Formula  Functional  Electron barrier from the lower sheet into the upper [eV]
vertical HfS2/SiH heterostructure of monolayers  r2SCAN+rVV10 with HSE06 band edges  -2.25